CuGa2O10Se3 (Pmna, orthorhombic); r²SCAN+U; field gradient Vzz (Cu): 21.0 ×10²¹ V/m²; field gradient's asymmetry (Cu): 0.27; quadrupole coupling size (Cu): 112 MHz; highest NQR line (Cu): 56.6 MHz
Ag2ZnGa2 (Cmc21); r2SCAN; field gradient Vzz (Zn): 2.90 ×10²¹ V/m²; field gradient's asymmetry (Zn): 0.37; quadrupole coupling size (Zn): 8.56 MHz; highest NQR line (Zn): 2.50 MHz
AcAs2O6Cl (C2/c, monoclinic); r2SCAN; field gradient Vzz (Ac): -31.9 ×10²¹ V/m²; field gradient's asymmetry (Ac): 0.32; field gradient Vzz (As): -17.0 ×10²¹ V/m²; field gradient's asymmetry (As): 0.55; quadrupole coupling size (As): 128 MHz; highest NQR line (As): 66.9 MHz
PbKIF2 (Cmcm, orthorhombic); r2SCAN; field gradient Vzz (I): -1.46 ×10²¹ V/m²; field gradient's asymmetry (I): 0.41; quadrupole coupling size (I): 24.3 MHz; highest NQR line (I): 7.08 MHz; field gradient Vzz (F): 4.54 ×10²¹ V/m²; field gradient's asymmetry (F): 0.67
SnAl3Sc4 (Pmm2, orthorhombic); r2SCAN; field gradient Vzz (Sn): -5.79 ×10²¹ V/m²; field gradient's asymmetry (Sn): 0.44
Mg(N3)2·6H2O (Fmmm); r²SCAN+rVV10; field gradient Vzz (Mg): -0.51 ×10²¹ V/m²; field gradient's asymmetry (Mg): 0.16; quadrupole coupling size (Mg): 2.47 MHz; highest NQR line (Mg): 0.738 MHz
Sn2AlTlF8 (P-1, triclinic); r2SCAN; field gradient Vzz (Sn): -17.1 ×10²¹ V/m²; field gradient's asymmetry (Sn): 0.16
AlCu2SeS2 (Cc, monoclinic); r2SCAN; field gradient Vzz (Al): -0.82 ×10²¹ V/m²; field gradient's asymmetry (Al): 0.49; quadrupole coupling size (Al): 2.90 MHz; highest NQR line (Al): 0.834 MHz; field gradient Vzz (Se): -5.53 ×10²¹ V/m²; field gradient's asymmetry (Se): 0.17
BiAgPt4 (F-43m, cubic); r2SCAN; field gradient Vzz (Ag): 0.00 ×10²¹ V/m²; field gradient Vzz (Bi): 0.00 ×10²¹ V/m²
Ga4Au3CuCa2 (P-4m2, tetragonal); r2SCAN; field gradient Vzz (Ca): 1.06 ×10²¹ V/m²; field gradient's asymmetry (Ca): 0.03; quadrupole coupling size (Ca): 1.05 MHz; highest NQR line (Ca): 0.224 MHz; field gradient Vzz (Cu): 1.04 ×10²¹ V/m²; field gradient's asymmetry (Cu): 0.00
Au6AgLa2 (P-3m1, trigonal); r2SCAN; field gradient Vzz (La): -4.89 ×10²¹ V/m²; field gradient's asymmetry (La): 0.00; quadrupole coupling size (La): 24.4 MHz; highest NQR line (La): 5.22 MHz; field gradient Vzz (Ag): -1.24 ×10²¹ V/m²; field gradient's asymmetry (Ag): 0.00
ZrRhZn (Cmcm); r2SCAN; field gradient Vzz (Zr): 5.20 ×10²¹ V/m²; field gradient's asymmetry (Zr): 0.28; quadrupole coupling size (Zr): 22.1 MHz; highest NQR line (Zr): 6.54 MHz; field gradient Vzz (Rh): 1.24 ×10²¹ V/m²; field gradient's asymmetry (Rh): 0.69